Calculated properties

Within rev-vdW-DF2, the reaction Ru(CH2CHCHCH2)(PhEt)* → Ru(PhEt)* + CH2CHCHCH2* on Ru(0001) precovered with 0.6 PhEt per nm² (1.59 nm² cell, PhEt: ethylbenzene) (remark: DFT didn't follow the whole path) is found to have a ruthenium-carbon distance in the activated complex (bond being broken) of 3.00 angstrom, a ν_imag of the transition state (magnitude, slab frozen) of 70 cm-1, a total net Bader charge of the adsorbed species in the TS geometry of -0.65 e and a zero-point energy correction to the forward activation energy of -0.09 eV.
Within rev-vdW-DF2, the step Ru(CH3)Cl3* + H* → RuCl3* + CH4* on RuAl(100) with Al termination is found to have a ruthenium-carbon distance in the activated complex (bond being broken) of 2.25 angstrom, a transition-state C–H distance for the bond being formed of 1.49 angstrom, a ν_imag of the transition state (magnitude, slab frozen) of 735 cm-1, a total net Bader charge of the adsorbed species in the TS geometry of -2.57 e and a zero-point energy correction to the forward activation energy of 0.03 eV.
the reaction Ru(dmbd)(CO)2* → Ru(CO)2* + dmbd* on Ru/Si-terminated CsCl-type RuSi(110) (dmbd: 2,3-dimethylbutadiene) was studied in rev-vdW-DF2 (remark: the saddle has no imaginary mode on a rigid slab), where its ruthenium-carbon distance in the activated complex (bond being broken) equals 2.27 angstrom, its total net Bader charge of the adsorbed species in the TS geometry equals -0.85 e and its zero-point energy correction to the forward activation energy equals -0.07 eV.